Simulation summary

crystal & symmetry & method & remark & heat of formation [eV atom⁻¹] \\
\hline
tetragonal Co$_{5}$CuGa$_{4}$ & P4/mmm & r2SCAN meta-GGA & doubtful & -0.09 \\
trigonal Zr$_{6}$CO$_{2}$ & P-31m & r2SCAN+rVV10 & doubtful: it includes the strain energy of another functional's geometry & -1.58 \\
CaPb2O2Cl2 & C2/m & rVV10 & - & -1.93 \\
monoclinic Cs3RbLi2Sb2 & No. 6 & r2SCAN meta-GGA & - & -0.62 \\